1. rutile SnO₂ (space group P4₂/mnm, tetragonal), gallium replacing tin adjacent to antimony replacing tin, charge +1, spin 1/2, about Cs symmetry, nucleus: Sb with 6 O at 1.97 to 2.01 Å, part of the defect, 4.88 Å from the atom with the most spin: hybrid DFT (HSE06) (remark: the isotropic part lacks core polarization) A_iso(¹²¹Sb) -0.71 MHz, axial hyperfine parameter b of ¹²¹Sb (A∥ = A_iso + 2b) 0.16 MHz